DFT results

Formula & Space group & System & Method & Remark & Static k value & measured \\
\hline
Ti$_2$Ba$_3$O$_7$ & Fmm2 & - & r2SCAN & - & 36 & - \\
In$_2$ZnS$_2$Te$_2$ & P1 & - & PBEsol & doubtful & 12 & - \\
Mg4CsPAs2 & P4/mmm & at 1.5 GPa & PBEsol & doubtful & 13 & - \\
MgSrBaTeO$_6$ & Cm & - & r2SCAN & doubtful & 17 & - \\
Sr4SbPBr2 & I-4m2 & at 1 GPa & PBEsol & doubtful & 14 & - \\
Sr6SeSTe4 & C2/m & - & PBEsol & - & 12 & - \\
InYS$_2$ & P6$_3$/mmc & - & PBEsol & - & 32 & - \\
CaCsH$_2$F & P4/mmm & - & r2SCAN & - & 8 & - \\
Ca2LaTaO6 & R-3 & on the lattice of Sr2LaTaO6 & GAM & - & 87 & unstrained Ca(La0.5Ta0.5)O3 (alloy, perovskite, P21/c): static permittivity 23 (ceramic, microwave frequency) \\
PbAg$_2$O$_2$ & C2/c & - & r2SCAN & - & 12 & - \\
MgZn3STe3 & Pmm2 & - & PBEsol & doubtful & 10 & - \\
BaSr2CaSe3S & Pm & - & PBEsol & - & 14 & - \\